We ran r2SCAN on Ba2Ca2As2O in I4/mmm (remark: doubtful) and found that its lattice thermal conductivity along the c axis at 300 K is 1.860 W/(m K).